crystal & space group & case & theory & result \\
\hline
Bi3Sb3SeS2Te6 & - & two-dimensional crystal, biaxially strained in plane by +1.6% & PBE+D3(BJ) & energy relative to the unstrained cell 3.885 meV/atom; mean in-plane stress, positive in tension 1.224 N/m \\
LuBiAl2O6 & P4/mmm & - & SevenNet-0 (machine-learned potential) & elastic constant C44 111.8 GPa; Poisson's ratio (Hill average) 0.281; longitudinal speed of sound in a polycrystal 6.457 km/s; transverse speed of sound in a polycrystal 3.566 km/s; elastic Debye temperature 542.1 K \\
Cd2Zn3Se4Te & Imm2 & - & GGA-PBE & longest distance from Cd to its first shell of neighbours 2.813 Å \\
Li2TaNbO6 & R3 & under biaxial strain of -1.2% in the (0001) plane & PBE0@PBE & calculated band gap 6.68 eV \\